At the HSE06 hybrid DFT level, Nb on Sn's site next to a vacancy of Sn in rutile SnO2 (P42/mnm) (charge -2, spin 1/2, about C1 symmetry, nucleus: Sn with 6 O at 2.04 to 2.08 Å, 3.98 Å from the atom with the most spin) (remark: the isotropic part lacks core polarization) shows an isotropic ¹¹⁹Sn hyperfine coupling constant A_iso of 20.7 MHz and an axial component b of the tin-119 hyperfine tensor (A∥ = A_iso + 2b) of -0.33 MHz.
According to PBEsol on HSE06 geometries, a Ga_Si-Sn_Si pair in α-quartz SiO2 (P3_221, no. 154) (charge 0, spin 1/2, about C1 symmetry, nucleus: Sn with 4 O at 1.89 to 2.00 Å, part of the defect, 2.0 Å from the atom with the most spin) (remark: the isotropic part lacks core polarization) has an isotropic ¹¹⁹Sn hyperfine coupling constant A_iso of 324 MHz and an axial component b of the tin-119 hyperfine tensor (A∥ = A_iso + 2b) of 7.86 MHz.
According to PBEsol on HSE06 geometries, Sn on Hf's site next to interstitial Cu in monoclinic HfO2 (P21/c) (charge +2, spin 1/2, about C1 symmetry, nucleus: Sn with 7 O at 2.03 to 2.37 Å and 1 Cu at 2.53 Å, part of the defect, 2.53 Å from the atom with the most spin) (remark: the isotropic part lacks core polarization) has an isotropic ¹¹⁹Sn hyperfine coupling constant A_iso of 35.5 MHz and an axial component b of the tin-119 hyperfine tensor (A∥ = A_iso + 2b) of -1.06 MHz.
At the DD-PBE0 on HSE06 geometries level, C on O's site next to Sn on In's site in bixbyite In2O3 (Ia-3) (charge 0, spin 1/2, on the In site with 6 O at a mean 2.18 Å, about C1 symmetry, nucleus: Sn with 5 O at 2.09 to 2.16 Å and 1 C at 2.12 Å, part of the defect, 2.12 Å from the atom with the most spin) (remark: the isotropic part lacks core polarization) shows an isotropic ¹¹⁹Sn hyperfine coupling constant A_iso of 525 MHz and an axial component b of the tin-119 hyperfine tensor (A∥ = A_iso + 2b) of 7.66 MHz.
According to r²SCAN on HSE06 geometries, an O_As-Sn_Ga pair in zinc-blende GaAs (charge +1, spin 1/2, about C3v symmetry, nucleus: Sn with 3 As at 2.61 Å and 1 O at 2.97 Å, part of the defect and with the most spin) (remark: this charge is never the stable one; the isotropic part lacks core polarization) has an isotropic ¹¹⁹Sn hyperfine coupling constant A_iso of -4742 MHz and an axial component b of the tin-119 hyperfine tensor (A∥ = A_iso + 2b) of -312 MHz.
According to PBEsol on HSE06 geometries, a Sn_Ge-H_i pair in zinc-blende SiGe (an ordered alloy, charge 0, spin 1/2, about C3v symmetry, nucleus: Sn with 4 Si at 2.55 to 2.85 Å, part of the defect and with the most spin) (remark: this charge is never the stable one; sensitive to the k-mesh; rough, as it's sensitive to the k-mesh; the isotropic part lacks core polarization) has an isotropic ¹¹⁹Sn hyperfine coupling constant A_iso of -748 MHz and an axial component b of the tin-119 hyperfine tensor (A∥ = A_iso + 2b) of -126 MHz.